DFT results

Calculations on ZnO in P63mc with r²SCAN yield a Zn phonon band center of 185 cm⁻¹ and an O phonon band center of 452 cm⁻¹.
With r²SCAN, we obtain for hcp hafnium metal a vibrational contribution to the free energy at 50 K of 19 meV atom⁻¹, a vibrational contribution to the free energy at 100 K of 13 meV atom⁻¹, a vibrational contribution to the free energy at 200 K of -15 meV atom⁻¹, a vibrational contribution to the free energy at 298 K of -54 meV atom⁻¹, a vibrational contribution to the free energy at 600 K of -218 meV atom⁻¹ and a vibrational contribution to the free energy at 1000 K of -496 meV atom⁻¹.
Calculations on EuAl2Cl8 in P2/c with r²SCAN+rVV10 yield a specific heat c_v at 298 K of 0.503 kJ/(kg K).
Calculations on Ba2MoO4 in #139 with r²SCAN yield an enthalpy of formation of -2.71 eV per atom.